r2SCAN+rVV10 gives α-germanium telluride (11-20) (space group R3m, rhombohedral) (terminated by a half layer of GeTe, with GeTe beneath, from the bulk band edges) an ionization potential of 4.6 eV.